Computed values

r2SCAN with HSE06 band edges run on Sr2CaO3 [P-3m1, No. 164], Sr monovacancy finished: transition level above valence band (-1/-2) = 1.30 eV, transition level below conduction band (-1/-2) = 3.57 eV
hybrid DFT (HSE06) run on Y3Cu3Sb4 [I-43d, No. 220], H interstitial defect finished: transition level above valence band (+1/0) = 0.63 eV, transition level below conduction band (+1/0) = 0.00 eV
r2SCAN with HSE06 band edges run on ordered Sn0.5Ge0.5O2 [I4_1md, No. 109], Sn self-interstitial (remark: further charges may be stable) finished: transition level above valence band (+4/+2) = 2.28 eV, transition level below conduction band (+4/+2) = 0.78 eV, transition level above valence band (+2/+1) = 3.00 eV, transition level below conduction band (+2/+1) = 0.06 eV, transition level above valence band (+1/0) = 3.04 eV, transition level below conduction band (+1/0) = 0.01 eV
r2SCAN with HSE06 band edges run on Al6Ge5 [R-3c, No. 167], Ge-site As, 12c lattice site at (0, 0, 0.14) in reduced coordinates finished: transition level above valence band (+1/0) = 0.82 eV, transition level below conduction band (+1/0) = 0.00 eV
hybrid DFT (HSE06) run on rhombohedral Al4C3 [R-3m], Al vacancy, site 6c at 0 0 0.29 finished: transition level above valence band (-2/-3) = 1.51 eV, transition level below conduction band (-2/-3) = 0.64 eV
r2SCAN+rVV10 with HSE06 band edges run on orthorhombic SiP2 [Pbam], Si vacancy, site 4h at 0.19 0.77 0.5 finished: transition level above valence band (-1/-2) = 1.82 eV, transition level below conduction band (-1/-2) = 0.06 eV
r2SCAN with HSE06 band edges run on stannite copper zinc silicon sulfide [I-42m, No. 121], Zn antisite on the Si site (remark: further charges may be stable) finished: transition level above valence band (-1/-2) = 1.30 eV, transition level below conduction band (-1/-2) = 1.24 eV
r2SCAN+rVV10 with HSE06 band edges run on SnPO3F [P21/c], interstitial H finished: transition level above valence band (+1/-1) = 2.00 eV, transition level below conduction band (+1/-1) = 2.45 eV
DD-RSH-CAM run on leiteite (zinc metaarsenite), H interstitial defect finished: transition level above valence band (+1/0) = 4.25 eV, transition level below conduction band (+1/0) = 1.76 eV, transition level above valence band (0/-1) = 4.47 eV, transition level below conduction band (0/-1) = 1.55 eV
hybrid DFT (HSE06) run on indium niobate [C2/m, No. 12], O-site N, 4i site at (0.25, 0, 0.65) finished: transition level above valence band (+3/+2) = 0.84 eV, transition level below conduction band (+3/+2) = 4.22 eV
r2SCAN with HSE06 band edges run on TmAgSe2 [P2_12_12_1, No. 19], H interstitial defect (remark: 4f levels left out) finished: transition level above valence band (+1/-1) = 1.10 eV, transition level below conduction band (+1/-1) = 0.95 eV
r2SCAN with HSE06 band edges run on BaCu2GeS4 [P3_121, No. 152], Ge-site Sb finished: transition level above valence band (+1/0) = 1.18 eV, transition level below conduction band (+1/0) = 1.21 eV, transition level above valence band (0/-1) = 1.52 eV, transition level below conduction band (0/-1) = 0.87 eV
hybrid DFT (HSE06) run on MgHg2S3 [Imm2], N on S's site, site 2b at 0 0.5 0.27 (remark: further charges may be stable) finished: transition level above valence band (+3/+2) = 0.40 eV, transition level below conduction band (+3/+2) = 1.13 eV, transition level above valence band (+2/-1) = 0.63 eV, transition level below conduction band (+2/-1) = 0.91 eV
hybrid DFT (HSE06) run on orthorhombic lanthanum scandate, Sc monovacancy finished: transition level above valence band (+3/+1) = 0.80 eV, transition level below conduction band (+3/+1) = 5.05 eV, transition level above valence band (+1/-3) = 1.33 eV, transition level below conduction band (+1/-3) = 4.52 eV
r2SCAN+rVV10 with HSE06 band edges run on KF·2H2O [Pmc2_1, No. 26], F self-interstitial finished: transition level above valence band (+1/0) = 1.18 eV, transition level below conduction band (+1/0) = 6.09 eV, transition level above valence band (0/-1) = 2.19 eV, transition level below conduction band (0/-1) = 5.08 eV
r2SCAN with HSE06 band edges run on GaAl2P3 [Cc, No. 9], P-site C, 4a site at (0.38, 0.25, 0.63) finished: transition level above valence band (0/-1) = 0.08 eV, transition level below conduction band (0/-1) = 2.21 eV